We ran PBEsol ΔSCF on r2SCAN geometries on a Sb substitutional next to a B substitutional in elemental silicon (charge 0, atom: Si with 3 Si at 2.34 to 2.35 Å and 1 Sb at 2.58 Å, 2.6 Å from the defect) (remark: such values missed their lab check; one k-point can split like atoms by about 0.3 eV; the frozen core may make Si's shifts 10 to 20% too large) and found that its E_B(Si 2p) − E_B(Si 2p, perfect crystal) is 0.23 eV.